First-principles data

compound  symmetry  theory  remark  result
ordered Mg₀.₂₅Hg₀.₂₅Cd₀.₅S  I4̄2m, No. 121  r2SCAN + spin-orbit coupling  -  Seebeck coefficient S (undoped, DOS scattering, 900 K) -894 uV/K
Ir₂CaP₂  P3₂21, No. 154  r2SCAN + spin-orbit coupling  The undoped crystal's own electrons and holes change the coefficient by 10 μV/K or more up to 10¹⁸ per cm³ at 300 K, up to 10²⁰ at 600 K and up to 10²⁰ at 900 K, and the second set's often at heavier doping and lower temperature too. Those values, of which some even have their sign reversed, hang on the gap, and on giving electrons and holes the same relaxation time. r2SCAN usually makes a gap too narrow. HSE06 gives these bands a gap of 0.57 eV  Seebeck coefficient S (undoped, DOS scattering, 300 K) -50 uV/K; Seebeck coefficient S (undoped, DOS scattering, 600 K) -63 uV/K; Seebeck coefficient S (undoped, DOS scattering, 900 K) -69 uV/K